| crystal | theory | Mo-Cl distance to the leaving ligand in the reactant [Å] | total Wiberg-Mayer bond order to the leaving ligand | relaxed force constant of the bond that breaks [N/m] | Bader charge on the leaving ligand in the reactant [e] | electronic dissociation energy to unrelaxed fragments [kJ/mol] |
|---|---|---|---|---|---|---|
| the gas-phase reaction MoCl4(PMe3)2 → MoCl3(PMe3)2 + Cl | PBE0-D3(BJ) | 2.349 | 0.75 | 159 | -0.58 | 355 |
| the gas-phase reaction MoOCl3 → MoOCl2 + Cl | PBE0-D3(BJ) | 2.248 | 0.91 | 267 | -0.49 | 394 |
| gas-phase reaction MoCl2 → MoCl + Cl | PBE0-D3(BJ) | 2.263 | 0.94 | 241 | -0.58 | 385 |